Computed values

Formula  Symmetry  System  Method  Remark  Total spin magnetic moment of the cell [μ_B]  Largest local spin magnetic moment μ_spin [μ_B]
Cd3Zn4O7  Cm, no. 8  neutral V_Zn center (site 3 of 4), simulation box of 28 atoms  PBEsol  doubtful: the moment doesn't fit the electron count, so bands are partly filled on this k-mesh  1.689  0.298
GaAl6As6Sb  Cm  neutral As vacancy (site 3 of 6), 42-atom cell  vdW-DF2  doubtful  0.497  0.037
Sn6SiO8  F-43m, no. 216  Mn_Sn center, 8.33% Mn substitution  AM05+U  -  5.002  4.581
n = 2 Ruddlesden–Popper Sr3Ti2O7  -  Rb_Sr center (12-fold site), substituted fraction x = 1/6  r²SCAN  -  0.998  0.219